compound & system & functional & metastable transition level above valence band (+1/0) [eV] & metastable transition level above valence band (0/-1) [eV] \\
\hline
monoclinic HfO$_2$ & Zr$_{Hf}$-Cu$_{i}$ complex & r²SCAN & 4.04 & 3.82 \\